Simulation summary

We ran ωB97M-V/SMD//B3LYP-D4 on the third transition state in the aqueous cleavage of the Si-N bond of Si(OSiH3)(NH2)2-NHSiH3 (a cluster model of silicon oxynitride) by water (helped by H3PO4) (3 further explicit waters, etchant at 1 mol/L, associative path; at this point: Si-O forms) and found that its Wiberg index of the scissile Si–N bond to the leaving group is 0.74, its partial charge on the central Si from IAO population analysis is 1.78 e, its IAO charge q(N) of the leaving atom is -1.18 e and its bond order (Wiberg) of the nascent Si–O bond is 0.11.